* (110) orthorhombic MnFe2Ni3 surface [Pmmm, No. 47], film thickness 6.1 Å: DFT (PBEsol) surface energy per unit area 2.42 J m-2